Computed values

When N on O's site next to interstitial H in monoclinic ZrO2 in P21/c (charge -1, spin 1/2, on the O site with 3 Zr at a mean 2.09 Å, about C1 symmetry, nucleus: Zr with 6 O at 2.13 to 2.28 Å, 1 N at 2.17 Å and 1 H at 2.41 Å, with the most spin) is calculated with r²SCAN on HSE06 geometries (remark: hardly checked against measurements for such a metal; this charge is never the stable one; much of the isotropic part may be the PAW potential's error; the isotropic part is numerically unsure by about 3 MHz; the orbital term is left out, and may be large; the isotropic part lacks core polarization; in a test radical the isotropic part was over 25% off the all-electron value), the isotropic ⁹¹Zr hyperfine coupling a is 40.5 MHz.

When interstitial O in HfZrO4 in Pc (polar orthorhombic phase, Hf and Zr in alternate (001) planes, charge -1, spin 1/2, about C1 symmetry, nucleus: Zr with 8 O at 2.07 to 2.51 Å, 2.11 Å from the atom with the most spin) is calculated with HSE06 (remark: this charge is never the stable one; the isotropic part is numerically unsure by about 3 MHz; the isotropic part lacks core polarization), the isotropic ⁹¹Zr hyperfine coupling a is 15.0 MHz.